DFT results

| Compound | Symmetry | Functional | Result |
|---|---|---|---|
| Ag<sub>2</sub>CaGa<sub>3</sub> | C2/m | DFT (r2SCAN) | worst-axis resistivity scaling figure of merit ρ<sub>0</sub> × λ 21.9 ×10⁻¹⁶ Ω m² |
| AsAuCl<sub>6</sub>Fr<sub>2</sub> | Fm-3m | r²SCAN+rVV10 | electron effective mass for density of states calculations 0.67 m_0; conduction-band effective DOS at 300 K 1.4e+19 cm⁻³; energy separation between the two lowest conduction bands 2.89 eV; m<sub>h</sub> 0.31 m_0; hole density-of-states effective mass 0.90 m_0; hole effective density of states (Nv) at 300 K 2.1e+19 cm⁻³ |
| AlCa<sub>10</sub>NbO<sub>50</sub>Si<sub>10</sub>Ti<sub>8</sub> | P-1 | r²SCAN shifted to the HSE06 gap | long-wavelength index of refraction 1.92; optical dielectric constant 3.69; n at 589 nm 1.96; Δn (long-wavelength limit) 0.144; birefringence (λ = 589 nm) 0.166; Abbe number (ν<sub>d</sub>) 29 |
| C<sub>15</sub>H<sub>16</sub>N<sub>2</sub>S | P-1 | hybrid DFT (HSE06) | computed E<sub>g</sub> (direct) 4.20 eV; computed band gap including spin-orbit coupling 4.05 eV |
| CoNi<sub>2</sub>P | Pnma | DFT (r2SCAN) | computed band gap E<sub>g</sub> 0.00 eV |
| La<sub>2</sub>MgO<sub>12</sub>Ra<sub>2</sub>Ti<sub>3</sub> | R-3m | r²SCAN shifted to the HSE06 gap | n(E ⊥ c) at 589 nm 2.28; c-axis refractive index at 589 nm 2.31 |
| In<sub>3</sub>SnTi<sub>12</sub> | Pmmm | DFT (r2SCAN) | Sn local moment -0.05 μ_B |
| Cr<sub>2</sub>CsEuO<sub>8</sub> | P-3m1 | DFT (r2SCAN) | m<sub>e</sub>* 16.00 m_0 |
| Y3RhO6 | R-3 | r²SCAN shifted to the HSE06 gap | n(E ⊥ c) at 589 nm 2.09; c-axis refractive index at 589 nm 2.04 |
| β-selenium dioxide | - | GW (G0W0@r²SCAN) | computed band gap E<sub>g</sub> 5.92 eV |
| Cs<sub>2</sub>GaI<sub>6</sub>Y | Fm-3m | hybrid DFT (HSE06) | computed E<sub>g</sub> (direct) 3.22 eV; computed band gap including spin-orbit coupling 3.13 eV; computed spin-orbit-corrected direct band-gap energy 3.13 eV |
| BiF<sub>5</sub>Mg | Immm | DFT (r2SCAN) | average QTAIM charge of Bi 2.30 e; average QTAIM charge of Mg 1.80 e; average QTAIM charge of F -0.82 e |